Computed values

a free-standing (10-10) film of 6 cation layers cut from wurtzite (P63mc) ZnO, bare by r²SCAN+rVV10 (remark: not checked against measurements) → surface stress f along the 3.23 Å cell axis (f > 0 for tension) -1.49 N/m, in-plane surface stress normal to the 3.23 Å lattice vector (positive = tensile) -1.17 N/m, absolute in-plane shear surface stress parallel to the 3.23 Å cell edge 0.00 N/m